{"formula": "C4 Hf5 N1(100)", "sg": "I4/m", "case": "slab thickness = 10.9 Å", "xc": "DFT (r2SCAN)", "work function [eV]": 3.42}
{"formula": "Cu1 Rb2 S4 Ta1", "sg": "Fddd", "case": "neutral Rb vacancy, 32-atom cell, chemical potentials of the pure elements", "xc": "r2SCAN+D3(BJ)-ATM", "remark": "doubtful: it includes the strain energy of another functional's geometry", "formation energy [eV]": 3.87}
{"formula": "Co1 Cu3 Ti4", "sg": "I4mm", "case": "neutral Ti vacancy (site 2 of 3), simulation box of 32 atoms", "xc": "DFT (PBEsol)", "density of states within about 0.4 eV of the Fermi level [states/eV per atom]": 0.933}
{"formula": "Eu2 H6 Ru1", "sg": "Fm-3m", "xc": "EV93", "magnetic moment [μB per atom]": 1.56}
{"formula": "Co2 Ir1 Rh1", "sg": "I-4m2", "case": "Fe replacing Rh, 1 in every 9 substituted", "xc": "DFT (r2SCAN)", "density of states within about 0.4 eV of the Fermi level [states/eV per atom]": 1.100, "spin polarisation near the Fermi level [%]": -25.94, "net spin moment of the cell [μB]": 49.75, "largest spin moment on one atom [μB]": 3.167}
{"formula": "monoclinic sodium hexafluoroscandate(001)", "case": "slab thickness = 8.1 Å", "xc": "HISS", "calculated smallest direct gap [eV]": 9.298}
{"formula": "As2 P1 Rb6 Tl3", "sg": "C2", "xc": "MACE-MPA-0+D3(BJ) (machine-learned potential)", "volume [Å³ per atom]": 37.4}
{"formula": "Co2 Pt1(100)", "sg": "Pnma", "case": "slab thickness = 7.7 Å", "xc": "DFT (r2SCAN)", "work function [eV]": 4.63}